DFT results

PBEsol predicts that zinc-blende cadmium(II) telluride (-3% strain along [111], no Poisson relaxation) has an effective mass of electrons of 0.06 m₀. When unstrained CdTe (F-43m) is measured, the electron mass is 0.11 m_e (298 K).